DFT results

hydroxylated monoclinic ZrO2(-111), with 4.5 bridging OH per nm², surface O atom (bonded to 3 Zr, and to Cl of the adsorbate; 0.9 Å below the adsorbate-free surface's top heavy atom) beside intact adsorbed ClF3, coverage 0.75 per nm² / r2SCAN+rVV10 (remark: at best metastable, as a reacted form is lower) / min. O-Zr bond distance 2.19 Å / length of the longest oxygen–zirconium bond 2.49 Å / O–Cl bond length to the adsorbate 1.91 Å